Calculated properties

With PBE, we obtain for Ti3Al5 (space group Pmmm, no. 47) (+1% biaxial strain in the (010) plane) a density of states within about 0.2 eV of the Fermi level of 0.602 states/eV per atom.